Computed values

Q: What does r²SCAN+rVV10 give for the reaction [C4H9S]* + TaCl5 → Cl* + [C4H9S]TaCl4 at a full inhibitor layer of butanethiol (bound by BuSH → C4H9S* + ½ H2; 6.1 per nm²), less one molecule per cell, on W (110), bare (simulation cell cross-section 1.48 nm²) (remark: other bonds change too; the reference layer relaxed to a lower form)?
A: The Bader net atomic charge of the reacting W at the saddle point is 0.13 e, the Bader net atomic charge of the reacting S at the saddle point is -0.71 e, the Bader net atomic charge of the reacting Ta at the saddle point is 1.71 e and the Bader net atomic charge of the reacting Cl at the saddle point is -0.64 e.

Q: What does r²SCAN+rVV10 give for the reaction [C2H5O]* + MoCl5 → Cl* + [C2H5O]MoCl4 at a full inhibitor layer of ethanol (bound by EtOH + OH* → C2H5O* + H2O; 3.4 per nm²) on a-WO₃ surface (4.1 OH nm⁻²) representing the native oxide of tungsten (simulation cell cross-section 1.46 nm²) (remark: an unconfirmed saddle; one patch of a glass that a learned potential made)?
A: The Bader net atomic charge of the reacting W at the saddle point is 3.11 e, the Bader net atomic charge of the reacting O at the saddle point is -1.12 e, the Bader net atomic charge of the reacting Mo at the saddle point is 2.12 e and the Bader net atomic charge of the reacting Cl at the saddle point is -0.49 e.

Q: What does r²SCAN+rVV10 give for the reaction MoCl5 → MoCl3* + Cl* + Cl* (in which further bonds part too) on bare tetragonal W2N(001), of the β-Mo2N type (1.46 nm² cell) (remark: the slab has a lower form)?
A: The Bader net atomic charge of the reacting W at the saddle point is 1.13 e, the Bader net atomic charge of the reacting Mo at the saddle point is 1.19 e and the Bader net atomic charge of the reacting Cl at the saddle point is -0.61 e.